DFT results

When a (001)-oriented surface of TiZrN2 (No. 59) (12.4 Å film) is calculated with WC (remark: doubtful: it includes the strain energy of another functional's geometry), the surface energy per unit area is 2.93 J/m^2. We ran PBE on a (110)-oriented surface of SnMn2W (No. 225) (4.3 Å film) (remark: doubtful) and found that its surface energy per unit area is 1.75 J/m^2. We ran r²SCAN on a (001)-oriented surface of TaSTe (No. 119) (5.2 Å film) (remark: doubtful: it includes the strain energy of another functional's geometry) and found that its surface energy per unit area is 0.35 J/m^2. When the (11-20) surface of YAgSe2 (P3m1) (6.2 Å film) is calculated with PET-OMAD-S+D3(BJ) (machine-learned potential), the surface energy per unit area is 0.90 J/m^2. We ran PBE on a (11-20)-oriented surface of Ga2PAs (No. 160) (3.9 Å film) (remark: doubtful: it includes the strain energy of another functional's geometry) and found that its surface energy per unit area is 0.51 J/m^2. We ran LAK on the (100) surface of MgPbO2 (P4/nmm) (6.0 Å film) (remark: doubtful: it includes the strain energy of another functional's geometry) and found that its surface energy per unit area is 0.86 J/m^2. We ran PBE on a (101)-oriented surface of Bi2Cu (No. 140) (6.6 Å film) (remark: doubtful: it includes the strain energy of another functional's geometry) and found that its surface energy per unit area is 0.24 J/m^2. We ran PET-OMAD-S (machine-learned potential) on a (110)-oriented surface of β-MoGe2 (No. 139) (11.8 Å film) and found that its surface energy per unit area is 1.61 J/m^2. We ran PBE on a (100)-oriented surface of Ti2SiSn (No. 31) (3.8 Å film) and found that its surface energy per unit area is 1.26 J/m^2. We ran PBEsol on a (11-20)-oriented surface of wurtzite InSb (No. 186) (6.9 Å film) and found that its surface energy per unit area is 0.41 J/m^2. We ran PET-OMAD-S (machine-learned potential) on a (010)-oriented surface of arsenopyrite-type FeSbS (8.8 Å film) and found that its surface energy per unit area is 1.01 J/m^2. When a (11-20)-oriented surface of α-GeTe (No. 160) (16.9 Å film) is calculated with PET-MAD-S 1.6 (machine-learned potential), the surface energy per unit area is 0.34 J/m^2. We ran PET-MAD-S 1.6 (machine-learned potential) on a (100)-oriented surface of PdTiSi2 (No. 31) (5.9 Å film) and found that its surface energy per unit area is 1.40 J/m^2. When the (110) surface of Ni2AuSn (Fm-3m) (4.3 Å film) is calculated with SevenNet-0 (machine-learned potential), the surface energy per unit area is 1.03 J/m^2. We ran LDA on a (010)-oriented surface of Ge5SSe2Te2 (No. 8) (4.0 Å film) (remark: doubtful: it includes the strain energy of another functional's geometry) and found that its surface energy per unit area is 0.33 J/m^2. When a (11-20)-oriented surface of CuAl (No. 166) (7.0 Å film) is calculated with vdW-DF, the surface energy per unit area is 1.03 J/m^2. When a (11-20)-oriented surface of Si2CGe (No. 156) (5.1 Å film) is calculated with MACE-MPA-0 (machine-learned potential), the surface energy per unit area is 0.83 J/m^2. When a (10-10)-oriented surface of B4 MgSe (11.0 Å film) is calculated with r2SCAN+D3(BJ) (remark: doubtful: it includes the strain energy of another functional's geometry), the surface energy per unit area is 0.62 J/m^2. We ran PW91 on the (001) surface of Ba2HfO4 (I4/mmm) (20.4 Å film) (remark: doubtful: it includes the strain energy of another functional's geometry) and found that its surface energy per unit area is 0.48 J/m^2. We ran PET-MAD-S 1.6 (machine-learned potential) on a (100)-oriented surface of CuAu2Pt3 (No. 12) (12.9 Å film) and found that its surface energy per unit area is 1.64 J/m^2. We ran LDA on the (010) surface of MgZnO2 (Cm) (6.6 Å film) (remark: doubtful: it includes the strain energy of another functional's geometry) and found that its surface energy per unit area is 1.38 J/m^2. We ran PBEsol on a (010)-oriented surface of KCO2 (No. 55) (5.5 Å film) (remark: doubtful: it includes the strain energy of another functional's geometry) and found that its surface energy per unit area is 1.46 J/m^2. When a (100)-oriented surface of ReTa (No. 65) (11.0 Å film) is calculated with LDA, the surface energy per unit area is 3.87 J/m^2. We ran PET-MAD-S 1.6 (machine-learned potential) on a (001)-oriented surface of Al2CuAu (No. 11) (12.6 Å film) and found that its surface energy per unit area is 1.45 J/m^2. When the (110) surface of rock-salt PbSe (Fm-3m) (13.1 Å film) is calculated with PET-OMAD-S (machine-learned potential), the surface energy per unit area is 0.37 J/m^2. We ran PET-OMat-S (machine-learned potential) on a (110)-oriented surface of Cr3Si (No. 225) (6.0 Å film) and found that its surface energy per unit area is 2.27 J/m^2. When a (010)-oriented surface of AlIn2PSb2 (No. 8) (4.4 Å film) is calculated with PBE+D3(BJ) (remark: doubtful: it includes the strain energy of another functional's geometry), the surface energy per unit area is 0.57 J/m^2. When a (110)-oriented surface of fcc Ag (17.6 Å film) is calculated with EAM (force field), the surface energy per unit area is 1.02 J/m^2. In experiments on Ag (Fm-3m), the mean surface energy is 1.14 J/m² (crystal-vapour). When the (11-20) surface of ZrTaC2 (R-3m) (4.8 Å film) is calculated with PBEsol, the surface energy per unit area is 3.70 J/m^2. When a (11-20)-oriented surface of wurtzite GaAs (No. 186) (10.0 Å film) is calculated with PBE+D4 (remark: doubtful: it includes the strain energy of another functional's geometry), the surface energy per unit area is 0.78 J/m^2. Experiment gives GaAs (F-43m) a surface energy of 0.76 J/m² ((110) face, fracture surface energy). When the (001) surface of orthorhombic Bi2Se3 (Pnma) (5.7 Å film) is calculated with PBE, the surface energy per unit area is 0.24 J/m^2. When the (10-11) surface of corundum-type In2O3 (R-3c) (9.1 Å film) is calculated with SevenNet-l3i5+D3(BJ) (machine-learned potential), the surface energy per unit area is 1.66 J/m^2.